Calculated properties

- Fe2Ba2LiN3 (C2/c): PBEsol+DMFT largest lasting moment of a d shell in the paramagnet 2.131 μB, largest instantaneous moment of a d shell 2.521 μB
- BaSrCaPbSe4 (P2/m): r²SCAN (remark: doubtful) hole mass (harmonic mean over directions) 0.528 m_e
- (100) LiNaSeO4 surface (I-4), 7.9-Å-thick slab: HSE surface energy 0.31 J/m²
- (110) ZnScY2 surface (P4mm), 4.8-Å-thick slab: r2SCAN+SOC density of states within about 0.2 eV of the Fermi level 1.113 states/eV per atom
- (110) ZnAuGe surface (F-43m), 6.4-Å-thick slab: optB88-vdW (remark: doubtful: it includes the strain energy of another functional's geometry) surface energy 1.02 J/m²
- Sc2InN (P63/mmc), (10-10) surface, 14.0 Å film: HSE (remark: doubtful: it includes the strain energy of another functional's geometry) surface energy 1.78 J/m²
- AgAuAl2 (P-1): r2SCAN+SOC density of states within about 0.4 eV of the Fermi level 0.203 states/eV per atom
- V2Hg2O7 (C2/m): HSE calculated band gap 3.02 eV
- (110) RhMnTe surface (F-43m), 4.3-Å-thick slab: HSE calculated band gap 0.00 eV
- RbNaZnS2 (C2/c), (001) surface, 10.6 Å film: MS1 ionization potential 4.53 eV
- ZrRuSb (F-43m), Pb substituting for Sb, 1 in 8: GGA-PBEsol density of states within about 0.4 eV of the Fermi level 1.099 states/eV per atom
- RuSc4Mg3 (P4/mmm), neutral H interstitial defect (H(i)), relative to the pure elements, supercell of 32 atoms: r²SCAN defect formation energy -0.54 eV
- Ga4InAs4Sb (Cm): r²SCAN lattice constant a 13.72 Å, lattice constant b 4.134 Å, lattice constant c 10.14 Å
- W3Ta3C2N4 (P3m1): HSE density of states within about 0.4 eV of the Fermi level 0.127 states/eV per atom, shear modulus (Hill average) 285.5 GPa, Young's modulus (Hill average) 690.2 GPa, elastic constant C11 755.1 GPa, elastic constant C12 223.8 GPa, elastic constant C13 163.2 GPa
- (110) Co2HfSc surface (P4/mmm), 6.6-Å-thick slab: HISS net moment 0.29 μB per atom
- InBi (Pmmn), (010) surface, 16.9 Å film: HISS+SOC work function 3.94 eV
- Al2CoRh (Fm-3m), Ga replacing Co (GaCo), 1-in-8 replacement: HSE density of states within about 0.4 eV of the Fermi level 0.312 states/eV per atom
- Zr3HfSb2P2 (P3m1), Se replacing P (SeP) (next to 3 Hf and 3 Zr), 1-in-8 replacement: TM density of states within about 0.4 eV of the Fermi level 0.272 states/eV per atom
- Al4FeMn3 (P4/mmm): vdW-DF-cx density of states within about 0.4 eV of the Fermi level 0.886 states/eV per atom, spin polarisation near the Fermi level -43.86 %, largest spin moment on one atom 1.986 μB
- PbZr2Sr3O9 (P-3m1): r²SCAN energy of formation -3.02 eV per atom
- Al4SnInNi8Y2 (C2/m): GGA-PBEsol density of states within about 0.4 eV of the Fermi level 0.629 states/eV per atom, shear modulus (Hill average) 45.08 GPa, Young's modulus (Hill average) 117.7 GPa, highest zone-centre vibration of the computed cell 361.6 cm⁻¹, energy of mixing from YNi4SnAl2 and YNi4InAl2 in the R-3m structure 0.020 meV/atom, Poisson's ratio (Hill average) 0.305
- GaAl2PSb2 (Imm2): PET-OMAD-S+D3(BJ) (machine-learned potential) elastic Debye temperature 301.6 K
- InNiZrLi (F-43m): HSE calculated widest gap near the Fermi level 0.832 eV, calculated gap between filled and empty levels 0.832 eV
- MgVO3 (Cmcm): DD-RSH-CAM calculated widest gap near the Fermi level 7.345 eV, calculated gap between filled and empty levels 7.345 eV, largest spin moment on one atom 0.822 μB
- ZnWO4 (P2/c), Sc substituting for Zn, 25% Sc: mTASK net spin moment of the cell 1 μB, largest spin moment on one atom 0.438 μB
- GaNiRuMn (F-43m): r²SCAN net moment 1.03 μB per atom
- (11-20) Sc2SbS surface (R-3m), 9.5-Å-thick slab: r²SCAN work function 3.68 eV
- ZnNiAs (F-43m), neutral antisite Ni on the As sublattice (NiAs), 24 atoms/cell: mBEEF density of states within about 0.4 eV of the Fermi level 0.500 states/eV per atom
- Al5GaAs4Sb2 (P2): SevenNet-l3i5+D3(BJ) (machine-learned potential) shear modulus (Hill average) 26.73 GPa, Young's modulus (Hill average) 70.51 GPa, Poisson's ratio (Hill average) 0.319, Vickers hardness (empirical estimate) 4.037 GPa
- ZnPdAgCa2 (C2/c): optB88-vdW density of states within about 0.4 eV of the Fermi level 0.488 states/eV per atom
- SrPdNiZn (R3m), (11-20) surface, 6.4 Å film: r²SCAN calculated band gap 0.00 eV
- Y3RuI3 (P21/m): B3LYP (remark: doubtful) calculated widest gap near the Fermi level 0.651 eV, calculated gap between filled and empty levels 0.651 eV